First-principles data

r2SCAN+rVV10 run on RbBiSe2 [R-3m] finished: volume per atom = 31.6 Å^3/atom
HSE06+D3 run on B3As2P [Imm2, No. 44] finished: calculated minimum direct band gap = 2.50 eV, bandgap calculated with spin–orbit coupling (SOC) = 1.72 eV, theoretical density = 4.72 g cm⁻³, energy above the lowest-energy combination of other phases = 6 meV per atom
r2SCAN+rVV10 run on RaSn2Se5 [Pbam] finished: ΔHf = -0.85 eV/atom
r2SCAN+rVV10 run on scheelite SrWO4 finished: net magnetic moment μ = 0.00 μB/atom
DFT (r2SCAN) run on NaLiS [Pnma, No. 62] finished: calculated bandgap = 4.03 eV
DFT (r2SCAN) run on Nd5Er9Pt6 [Cm] finished: ΔHf = -0.90 eV/atom
DFT (r2SCAN) run on PbV2O7 [P-31c, No. 163] finished: net magnetic moment μ = 0.00 μB/atom
r2SCAN+U run on Mg8CdMo15O32 [Cm, No. 8] finished: theoretical density = 5.52 g cm⁻³, energy above the lowest-energy combination of other phases = 8 meV per atom